Simulation summary

vdW-DF3-opt2 gives rhombohedral bismuth (remark: doubtful) a density of states within about 0.4 eV of the Fermi level of 0.195 states/eV per atom.
PET-MAD-S 1.6 (machine-learned potential) gives the (11-20) surface of SnGe3 in R3m (4.2 Å film, hydrogen-capped) a surface energy relative to the bulk and H2 molecules of 0.425 J/m².
PBEsol predicts that a (010) slab of RuTi3 in Immm, no. 71 (6.7 Å film) has a density of states within about 0.2 eV of the Fermi level of 1.436 states/eV per atom.
PBEsol predicts that substitutional tantalum on the scandium site in Zn4NiSc in Pmma, no. 51 (1 in 4) has a density of states within about 0.4 eV of the Fermi level of 0.464 states/eV per atom.